First-principles data

At the HISS level, an O vacancy with added N near the interface of monoclinic HfO<sub>2</sub>(001) on amorphous SiO<sub>2</sub> (m-HfO<sub>2</sub> side of interface 1, defect-interface separation 2.5 Å) (remark: one site in one model; a metastable level in HSE06; the same calculation in HSE06 missed its lab check) shows a +2/+1 transition energy with respect to the valence-band top of monoclinic HfO<sub>2</sub> of 2.48 eV, a +1/0 transition energy with respect to the valence-band top of monoclinic HfO<sub>2</sub> of 2.32 eV and a 0/-1 transition energy with respect to the valence-band top of monoclinic HfO<sub>2</sub> of 2.02 eV.